Sc$_{6}$AsS$_{5}$ in C2/m was studied in mBEEF (remark: doubtful: it includes the strain energy of another functional's geometry), where its formation energy equals -1.91 eV per atom. Within HSE06, InAl$_{3}$P$_{2}$Sb$_{2}$ in R3m is found to have a formation energy of -0.38 eV per atom. Within r2SCAN+rVV10, Ni$_{3}$Se$_{4}$O$_{10}$Cl$_{2}$ in C2/m (remark: not the ground state) is found to have a formation energy of -0.98 eV per atom. Within SCAN, IrW3O8 in Immm (remark: doubtful: it includes the strain energy of another functional's geometry) is found to have a formation energy of -1.71 eV per atom. TbScGe in I4/mmm was studied in GGA-PBEsol, where its formation energy equals -0.75 eV per atom. GeAsF$_{5}$ in P1 was studied in SCAN (remark: doubtful: it includes the strain energy of another functional's geometry), where its formation energy equals -2.19 eV per atom. Cu$_{4}$Ag$_{2}$PdIn$_{3}$Sn$_{2}$ in Pm was studied in PET-OMAD-S (machine-learned potential), where its formation energy equals 0.03 eV per atom. SrMg$_{2}$SnSi in I4mm was studied in PET-MAD-S 1.6 (machine-learned potential), where its formation energy equals -0.45 eV per atom. Zr$_{5}$TaRu$_{8}$Ga$_{2}$ in P2/m was studied in PET-MAD-S 1.6 (machine-learned potential), where its formation energy equals -0.71 eV per atom. Zn$_{2}$GaPN$_{4}$ in I$\bar{4}$ was studied in GGA-PBEsol, where its formation energy equals -0.54 eV per atom. Within LDA, Ba$_{2}$YO$_{3}$F in P4/nmm (remark: doubtful: it includes the strain energy of another functional's geometry) is found to have a formation energy of -3.48 eV per atom. Within r²SCAN, Hf$_{3}$ZrPd$_{2}$ in P4mm is found to have a formation energy of -0.53 eV per atom. Au$_{5}$Ga$_{2}$SnPb in Cm was studied in HSE06, where its formation energy equals -0.12 eV per atom. GeCr$_{2}$VSe$_{2}$S$_{4}$ in P1 was studied in MACE-MPA-0 (machine-learned potential), where its formation energy equals -0.52 eV per atom. Within SevenNet-0 (machine-learned potential), LiCu2TaSe2S2 in P2 is found to have a formation energy of -0.76 eV per atom. Mg$_{4}$In$_{5}$Ga in P4/mmm was studied in LDA (remark: doubtful: it includes the strain energy of another functional's geometry), where its formation energy equals -0.08 eV per atom. Ge$_{3}$Te$_{4}$ in C2/m was studied in HSE06 (remark: doubtful: it includes the strain energy of another functional's geometry), where its formation energy equals 0.01 eV per atom. Pt2AuCu3Pd2 in Fmmm was studied in PET-OMAD-S (machine-learned potential), where its formation energy equals -0.07 eV per atom. Within r²SCAN, SrNiPb$_{3}$ in I4mm is found to have a formation energy of -0.31 eV per atom. Within r2SCAN+rVV10, a two-dimensional structure of CoC$_{4}$N$_{2}$H$_{8}$O$_{4}$ in C2/m (1 layer) is found to have a formation energy of -0.56 eV per atom. MgNi$_{5}$ in Cmmm was studied in SOGGA (remark: doubtful: it includes the strain energy of another functional's geometry), where its formation energy equals -0.01 eV per atom. Within vdW-DF3-opt1, PbSn$_{2}$SSe$_{2}$ in I4/mmm (remark: doubtful: it includes the strain energy of another functional's geometry) is found to have a formation energy of -0.53 eV per atom. Within GGA-PBEsol, CaMgNi2In4 in Amm2 is found to have a formation energy of -0.29 eV per atom. Within r²SCAN, HfZrNi$_{2}$GaSb in Fdd2 is found to have a formation energy of -0.77 eV per atom.